Computed values

## zinc-blende SiC, H_{i}-C_{Si}, 3C polytype, charge 0, C3v symmetry, local vibrational mode: the 3rd highest of 5, mostly of atoms other than the defect's H and C, degenerate, in a phonon gap
PBEsol at r2SCAN's lattice results
remark: its lab check passed, but had no case like this
harmonic wavenumber: 711 cm-1

## amorphous InGaZnO4 with 6.9 OH per nm², gain peak (mostly the O-H stretch of hydrogen-bonded OH bonded to Ga and In; the lower in wavenumber of 2 such) in the infrared difference spectrum (after less before, reacting groups only, field normal to the surface, 20 cm-1 line width) of the step O-H* + O-WF5* → (O)2WF4* + HF (earlier: WF6 binds at O-H and loses F as HF), 1.2 nm² cell
r2SCAN+rVV10 results
remark: such values missed their lab check in r2SCAN+rVV10; one small patch, and a learned potential made the glass; the product may have lower forms
harmonic wavenumber: 3180 cm-1

## hydroxylated α-Al2O3(0001), with 15.3 bridging OH per nm², band of the bend of CH bonded to two C and Ru (the 4th highest in wavenumber of 5 such; 2 modes per cell) at the reacting site after the step O-H* + Ru(EtCp)2 → O-Ru(EtCp)* + EtCpH, 1.4 nm² cell
r2SCAN+rVV10 results
remark: such values missed their lab check in r2SCAN+rVV10; the product may have lower forms
harmonic wavenumber (intensity-weighted mean): 894 cm-1

## o-HfO2 (Pca21), Si_{Hf}-C_{O}, charge +1, at a 4-fold site of O, C1 symmetry, local vibrational mode: the 2nd highest of 4, mainly a stretch of O-Si
RPBE at r2SCAN's lattice results
remark: its lab check passed, but had no case like this
harmonic wavenumber: 855 cm-1

## hydroxylated hexagonal La2O3(0001) at a coverage of 10.0 OH per nm², band of the bend of OH bonded to Hf and two La (the lower in wavenumber of 2 such; one mode per cell) at the reacting site after the step O-H* + O-HfCl3* → (O)2HfCl2* + HCl (earlier: HfCl4 binds at O-H and loses Cl as HCl), 1.2 nm² cell
rev-vdW-DF2 results
remark: such values missed their lab check in r2SCAN+rVV10; one of several forms of this termination; the product may have lower forms
harmonic wavenumber: 623 cm-1

## GaN(10-10), with one NH2 on each top Ga and one H on each top N, band of the wag of NH2 bonded to Ga (one mode per cell) at the reacting site after the step N-H* + SiMe3(NMe2) → N-SiMe3* + HNMe2, 1.0 nm² cell
GGA-PBEsol results
remark: another conformer than in r2SCAN+rVV10; the product may have lower forms
harmonic wavenumber: 720 cm-1

## clean Mo(110) surface, band of the antisymmetric C-H stretch of CH3 bonded to O (2 modes per cell) at the reacting site before the step OMe* → H2C=O* + H* (earlier: OMe is adsorbed alone), 1.1 nm² cell
r2SCAN+rVV10 results
remark: such values missed their lab check in r2SCAN+rVV10
harmonic wavenumber (intensity-weighted mean): 3096 cm-1
anharmonic wavenumber (Morse estimate): 2965 cm-1
harmonic wavenumber with D in place of H: 2298 cm-1

## α-cristobalite SiO2(101) with 4.9 single silanols per nm², band of the bend of OH bonded to B (mixed with the B-O stretch of OH bonded to B; the 2nd highest in wavenumber of 3 such; one mode per cell) at the reacting site before the step B-O-H* + Hf(NMe2)4 → B-O-Hf(NMe2)3* + HNMe2 (earlier: BCl3 binds at O-H and loses Cl as HCl, then H2O replaces the grafted group's Cl with OH, releasing HCl (twice)), 1.6 nm² cell
r2SCAN+rVV10 results
remark: such values missed their lab check in r2SCAN+rVV10
harmonic wavenumber: 1045 cm-1

## otherwise H-passivated (110) surface of Si, band of the wag of AsH2 bonded to Ge (mixed with the bend of GeH bonded to Ge and two Si; rock of AsH2 bonded to Ge; one mode per cell) at the reacting site after the step AsH3(g) → AsH2* + H* (at two bonded surface atoms (bare Ge and bare Ge)), 1.3 nm² cell
GGA-PBEsol results
remark: the product may have lower forms
harmonic wavenumber: 541 cm-1

## AlN, N_{i}-Y_{Al}, charge +3, C1 symmetry, local vibrational mode: the highest of 2, mainly a stretch of N-N
RPBE at r2SCAN's lattice results
remark: the structure may be metastable in r2SCAN
harmonic wavenumber: 1474 cm-1

## β-Si3N4(0001) with 6.0 NH2 and 6.0 NH per nm², band of the antisymmetric N-H stretch of NH2 bonded to Hf (the lower in wavenumber of 2 such; one mode per cell) at the reacting site after the step N-HfCl2(NH2)* + NH3 → N-HfCl(NH2)2* + HCl (earlier: HfCl4 binds at N-H and loses Cl as HCl, then NH3 replaces the grafted group's Cl with NH2, releasing HCl), 1.5 nm² cell
r2SCAN+rVV10 results
remark: such values missed their lab check in r2SCAN+rVV10; the product may have lower forms
harmonic wavenumber: 3501 cm-1
anharmonic wavenumber (Morse estimate): 3343 cm-1
harmonic wavenumber with D in place of H: 2574 cm-1

## clean (001) surface of Si0.5Ge0.5, 2×1-reconstructed, gain peak (mostly the Si-H stretch of SiH bonded to two Ge and Si) in the infrared difference spectrum (after less before, reacting groups only, field normal to the surface, 20 cm-1 line width) of the step GeH4(g) → GeH3* + H* (at the two atoms of one dimer (bare Si and bare Si)), 2.5 nm² cell
r2SCAN+rVV10 results
remark: the product may have lower forms
harmonic wavenumber: 2153 cm-1

## clean W(110) surface, band of the rock of CH3 bonded to C (4 modes per cell) at the reacting site after the step Ru(dmbd)(CO)3 → Ru(dmbd)(CO)2* + CO* (dmbd = 2,3-dimethylbutadiene), 1.1 nm² cell
rev-vdW-DF2 results
remark: such values missed their lab check in r2SCAN+rVV10; the product may have lower forms
harmonic wavenumber (intensity-weighted mean): 994 cm-1

## pristine Ge(100) in the p(2×2) asymmetric-dimer structure, band of the Ge-O stretch of O bonded to Ge and Mo (one mode per cell) at the reacting site before the step MoO2Cl* → MoO2* + Cl* (earlier: MoO2Cl2 dissociates at its bond to Cl), 1.3 nm² cell
r2SCAN+rVV10 results
harmonic wavenumber: 490 cm-1

## bixbyite Y2O3, Si_{Y}-N_{O}, charge +3, C1 symmetry, local vibrational mode: the 3rd highest of 5
PBEsol at r2SCAN's lattice results
remark: its lab check passed, but had no case like this
harmonic wavenumber: 824 cm-1

## Ru(0001), with a quarter layer of O in hcp hollows (2×2), band of the antisymmetric deformation of CH3 bonded to three Ru (the lower in wavenumber of 2 such; one mode per cell) at the reacting site after the step AlMe3 → AlMe2* + Me*, 1.0 nm² cell
GGA-PBEsol results
remark: such values missed their lab check in r2SCAN+rVV10; the product may have lower forms
harmonic wavenumber: 1168 cm-1